[HSE06 ΔSCF on r2SCAN+rVV10 geometries] ZrO₂(001) (monoclinic, clean surface), surface Zr atom (bonded to 5 O, and to S of the adsorbate; 0.8 Å below the adsorbate-free surface's top heavy atom) beside reacted EtSH (split into C2H5S (on Zr) and H (on O)), coverage 0.93 per nm² (remark: its lab check passed, but had no case like this; the surface is metastable, as it has a lower form; other products may be lower; less sure for a transition metal in a compound): Zr 3d5/2 BE shift from the substrate signal = -0.23 eV